{"compound": "Co", "space_group": "P6_3/mmc", "system": "cleavage fracture on a (0001) plane decorated with Ir_Co substitutional defects, 4.78 Ir per nm² or 1 per 4 primitive cells of the plane, neutral cell, cut between atomic planes 1.98 Å apart", "method": "GGA-PBEsol", "rigid decohesion energy at an opening of 0.25 Å [J/m²]": 0.431, "rigid decohesion energy at an opening of 0.45 Å [J/m²]": 1.099, "rigid decohesion energy at an opening of 0.52 Å [J/m²]": 1.353, "rigid decohesion energy at an opening of 0.65 Å [J/m²]": 1.818, "rigid decohesion energy at an opening of 0.9 Å [J/m²]": 2.639, "rigid decohesion energy at an opening of 1.4 Å [J/m²]": 3.812}
{"compound": "Rh", "space_group": "Fm-3m", "system": "cleavage fracture on a (111) plane decorated with Zr_Rh substitutional defects, 4.0 Zr per nm² or 1 per 4 primitive cells of the plane, neutral cell, cut between atomic planes 2.19 Å apart", "method": "r²SCAN", "remark": "r2SCAN probably overstates the clean faces' magnetism", "rigid decohesion energy at an opening of 0.25 Å [J/m²]": 0.401, "rigid decohesion energy at an opening of 0.45 Å [J/m²]": 1.011, "rigid decohesion energy at an opening of 0.5 Å [J/m²]": 1.173, "rigid decohesion energy at an opening of 0.65 Å [J/m²]": 1.655, "rigid decohesion energy at an opening of 0.9 Å [J/m²]": 2.383, "rigid decohesion energy at an opening of 1.4 Å [J/m²]": 3.432}
{"compound": "Mo", "space_group": "Im-3m", "system": "cleavage fracture on a (100) plane decorated with In_Mo substitutional defects, 2.52 In per nm² or 1 per 4 primitive cells of the plane, neutral cell, cut between atomic planes 1.58 Å apart", "method": "r²SCAN", "remark": "r2SCAN probably overstates the clean faces' magnetism", "rigid decohesion energy at an opening of 0.25 Å [J/m²]": 0.394, "rigid decohesion energy at an opening of 0.45 Å [J/m²]": 1.029, "rigid decohesion energy at an opening of 0.65 Å [J/m²]": 1.760, "rigid decohesion energy at an opening of 0.9 Å [J/m²]": 2.665, "rigid decohesion energy at an opening of 1.4 Å [J/m²]": 4.127, "rigid decohesion energy at an opening of 2.2 Å [J/m²]": 5.454}
{"compound": "Cu", "space_group": "Fm-3m", "system": "cleavage through a sheet of Bi on Cu sites in the (111) plane, 18.09 Bi per nm² or 1 per primitive cell of the plane, neutral cell, cut between atomic planes 2.06 Å apart", "method": "r²SCAN", "remark": "the guests by themselves already part the crystal", "rigid decohesion energy at an opening of 2.2 Å [J/m²]": 0.795, "ideal work of separation (rigid, fully separated) [J/m²]": 0.958}